## low-density non-crystalline InGaZnO4 (mass density 4.75 g/cm³), O atom (neighbours Ga at 1.83 Å (which has 4 O), Ga at 1.84 Å (4 O), Zn at 2.03 Å (4 O)), quenched, defect-free, sample ID 2, 1 eV broadening applied, energy calibrant: measured ZnO peak
r2SCAN with half a core hole results
remark: such values missed their lab check; a learned potential made the glass
onset of the O K-edge absorption (where the cross-section reaches 0.25 Mb): 532.85 eV
centroid of the O K-edge absorption (over 528 to 548 eV): 538.93 eV
peak energy of the O K-edge absorption (the only peak): 536.7 eV